| compound | symmetry | case | theory | result |
|---|---|---|---|---|
| Hf3Ba5Sb2O15 | C2/m, monoclinic | - | r2SCAN meta-GGA | E_form -3.1 eV/atom |
| HgPd5P | P4/mmm, tetragonal | - | GGA-PBEsol | phonon-limited electrical resistivity at 300 K in the lowest-resistivity direction 10.36 micro-ohm cm; ratio of the largest to the smallest principal resistivity 1.03; Ziman resistivity ρ_e-ph at T = 77 K 1.81 micro-ohm cm; temperature coefficient of the phonon-limited resistivity at 300 K 0.36 % per K; electron mean free time in the Drude model at 300 K 20.3 fs; PBEsol plasma energy 4.80 eV |
| Dy2NiAs2 | P63/mmc | - | PBEsol, at 300 K with vibrations | vibrationally corrected PBEsol equilibrium volume at 300 K 20.02 Å³ per atom |
| AgO | P42/mmc | metal: Li, role: cathode | r2SCAN meta-GGA | average potential for lithium uptake down to 1.5 V 2.82 V; Li storage capacity down to 1.5 V 433 mAh/g; relative volume change upon reaction with lithium down to 1.5 V 42 % |
| AcTaO4 | Cmc21 | - | r2SCAN meta-GGA | optical permittivity ε_opt 4.53; lowest optical phonon frequency ω_opt(Γ) 36 cm-1; top of the phonon spectrum at Γ with the LO–TO correction applied 824 cm-1; average frequency ω_avg of the polar lattice vibrations 84 cm-1 |
| Ni3B | Pnma | - | r2SCAN meta-GGA | net magnetization 0.0 μ_B/atom |
| K3SbSeS3 | R3c, rhombohedral | - | r2SCAN+rVV10 | atomic volume 29 Å³ per atom |
| nordenskiöldine (CaSnB2O6) | - | carriers: electrons | PBEsol, with HSE06's band energies | mobility of electrons along the most favourable axis, calculated with full matrix elements 43 cm²/(V s); ab-plane electron mobility μ_e for tetragonal, trigonal or hexagonal symmetry 43 cm²/(V s); electron mobility along the c axis of a tetragonal, trigonal or hexagonal crystal 21 cm²/(V s); weighted electron mobility μ(m*_DOS/m_e)^(3/2) 22 cm²/(V s); electron momentum relaxation time 15 fs; absolute value of the Seebeck coefficient S at n = 10¹⁸ cm⁻³ (n-type, same model) 400 μV K⁻¹ |
| BaAuGe | Fmm2 | - | r2SCAN meta-GGA | net magnetization 0.0 μ_B/atom |
| MgCu3S8 | C2/m, monoclinic | - | r2SCAN meta-GGA | E_form -0.4 eV/atom |
| Zr2BeP2 | P63/mmc | - | r2SCAN meta-GGA | net magnetization 0.0 μ_B/atom |
| defect chalcopyrite CdIn2Te4 | I-4 | - | the Wannier-Mott model (on r2SCAN's masses and permittivity) | Wannier exciton Bohr radius a_X 49.2 Å; exciton binding energy E_b (Wannier–Mott model) 0.018 eV |